DFT results

Q: What does rev-vdW-DF2 give for an ordered monolayer of the alcohol C4H10O (R-OH → RO* + H*, R = butyl, H* on a surface anion) on clean monoclinic HfO2(-111) (2.29 molecules per nm², 1 per cell) (remark: this kind of calculation missed its lab check; such tilts were far too large)?
A: The inclination of the molecular tails to the surface normal is 74 °.